| Crystal | Space group | Functional | Result |
|---|---|---|---|
| tetragonal ordered Sc2Si0.5Ge0.5S | #119 | PBEsol | near-Fermi-level density of states (DOS, window half-width ≈ 0.2 eV) 0.226 states/eV per atom; Hill-averaged shear modulus GH 54.84 GPa; Young's modulus E in the Hill approximation 137.5 GPa; elastic stiffness c11 218.9 GPa; elastic stiffness c12 31.75 GPa; elastic stiffness c13 28.47 GPa |
| rhombohedral Si2Te3 | #166 | r²SCAN+rVV10 | near-Fermi-level density of states (DOS, window half-width ≈ 0.2 eV) 0.440 states/eV per atom |